Simulation summary

Q: What does r²SCAN+rVV10 give for the reaction Ta-N + CH3OH → Ta-OCH3 + H-N of one molecule with one Ta-N bond in Ta₃N₅ in the amorphous state (at one 2.11 Å bond picked for a low transition state, with the attacked Ta bonded to 6 N, and the leaving N to 4 Ta at angles of 95°, 119° and 148° to the bond, in the product) (remark: a learned potential made the glass; other bonds change too; the attacked bond doesn't fully break)?
A: The distance from the attacked Ta to the leaving N is 2.17 Å, the distance from the attacked Ta to the molecule's O is 2.17 Å, the distance from the molecule's O to the transferred H is 2.26 Å and the distance from the leaving N to the transferred H is 1.03 Å.